DFT results

* β-Si$_3$N$_4$(0001) surface with OH and NH densities of 6.0 and 6.0 nm⁻², respectively, reaction O-H* + Hf(NEtMe)4 → O-Hf(NEtMe)3* + HNEtMe (Hf(NEtMe)4 = tetrakis(ethylmethylamido)hafnium), supercell area of 1.50 nm²: r²SCAN+rVV10 (remark: the slab has a lower form) product-state length of the newly formed Hf–O bond 2.02 angstrom
* OH-terminated α-Al$_2$O$_3$(0001) with a bridging-OH coverage of 15.3 per nm², reaction O-H* + HfI4 → O-HfI3* + HI (first ligand exchange), surface supercell of 1.37 nm²: r²SCAN+rVV10 bond distance of the new Hf-O bond in the product state 1.95 angstrom
* Si(100)-(2×1), with one OH and one H on each dimer, and every OH on the same side of the row, reaction O-H* + Hf(NEtMe)4 → O-Hf(NEtMe)3* + HNEtMe (first ligand exchange), 1.18 nm² cell: r²SCAN+rVV10 bond distance of the new Hf-O bond in the product state 1.94 angstrom
* amorphous HfO2 with 6.7 OH per nm², reaction O-H* + HfCl4 → O-HfCl3* + HCl (first ligand exchange), 1.19 nm² cell: r²SCAN+rVV10 (remark: one patch of a glass that a learned potential made) bond distance of the new Hf-O bond in the product state 2.12 angstrom
* amorphous RuO$_2$ film on Ru(0001) bearing 3.8 OH/nm² (model of the native oxide on Ru), reaction O-H* + HfCl4 → O-HfCl3* + HCl, supercell area of 1.57 nm²: r²SCAN+rVV10 (remark: one patch of a glass that a learned potential made) product-state length of the newly formed Hf–O bond 2.01 angstrom
* hydroxylated wurtzite ZnO(10-10), with 3.0 terminal OH, 3.0 bridging OH and 3.0 H2O per nm², reaction O-H* + Hf(NEtMe)4 → O-Hf(NEtMe)3* + HNEtMe (first ligand exchange), surface supercell of 1.34 nm²: r²SCAN+rVV10 bond distance of the new Hf-O bond in the product state 2.26 angstrom
* hydroxylated ($\bar{1}$11) surface of monoclinic ZrO$_2$, with 4.5 bridging OH groups per nm², reaction O-H* + HfCp2Cl2 → O-Hf(C5H5)Cl2* + CpH (HfCp2Cl2 = dichlorobis(cyclopentadienyl)hafnium), supercell area of 1.33 nm²: r²SCAN+rVV10 (remark: other bonds change too) product-state length of the newly formed Hf–O bond 1.89 angstrom
* methylated amorphous SiO2 (a model of SiOCH), with 2.8 Si-CH3 and 1.4 OH per nm², reaction O-H* + HfCp2Cl2 → O-Hf(C5H5)2Cl* + HCl (HfCp2Cl2 = dichlorobis(cyclopentadienyl)hafnium), 1.45 nm² cell: r²SCAN+rVV10 (remark: one patch of a glass that a learned potential made; the slab may have a lower form) product-state length of the newly formed Hf–O bond 1.99 angstrom
* amorphous WO3 with 4.1 OH per nm² (a model of tungsten's native oxide), reaction HfCp(OMe)3 → Hf(C5H5)(OMe)2* + OMe* (HfCp(OMe)3 = (cyclopentadienyl)trimethoxohafnium), 1.46 nm² cell: r²SCAN+rVV10 (remark: one patch of a glass that a learned potential made; other bonds change too) product-state length of the newly formed Hf–O bond 2.25 angstrom, product-state length of the newly formed O–W bond 1.86 angstrom
* Cu2O(100) with 5.6 bridging OH per nm² (a model of copper's native oxide), reaction HfCp(OMe)3 → Hf(C5H5)(OMe)2* + OMe* (with one of the surface's OH pulled off it and onto the Hf, so that the unit has no bond to the surface; HfCp(OMe)3 = (cyclopentadienyl)trimethoxohafnium), 1.43 nm² cell: r²SCAN+rVV10 (remark: a product has no bond to the surface, and might desorb) product-state length of the newly formed Hf–O bond 1.95 angstrom, product-state length of the newly formed O–Cu bond 1.86 angstrom
* amorphous Ta$_2$O$_5$ with 4.7 OH per 100 Å² of surface, reaction O-H* + Hf(OiPr)4 → O-Hf(OiPr)3* + iPrOH (Hf(OiPr)4 = tetraisopropoxohafnium), supercell area of 1.27 nm²: r²SCAN+rVV10 (remark: one patch of a glass that a learned potential made; the path is probably at a poor site; the slab has a lower form) product-state length of the newly formed Hf–O bond 2.09 angstrom
* hydroxylated bixbyite In$_2$O$_3$(111) with 3.4 bridging OH/nm², reaction O-H* + Hf(NMe2)4 → O-Hf(NMe2)3* + HNMe2 (first ligand exchange), surface supercell of 1.78 nm²: r²SCAN+rVV10 bond distance of the new Hf-O bond in the product state 2.12 angstrom